Simulation summary

r2SCAN+SOC predicts that Ba₂AgSi in R3m has a calculated band gap of 0.00 eV.